Simulation summary

When an O atom (bonded to 2 In and 1 Ga; 2.97 Å from the defect) at an O vacancy holding one H (charge +1; as H on metal; the missing O was bonded to 2 In and 1 Ga; nearest metals In at 2.1 Å, In at 2.2 Å, Ga at 2.9 Å, Zn at 3.8 Å and Zn at 4.1 Å) in amorphous InGaZnO₄ with a low mass density of 5.53 g cm⁻³ is calculated with LAK on r²SCAN geometries (remark: such values missed their lab check; a learned potential made the glass), the C_Q(¹⁷O) is 4.41 MHz.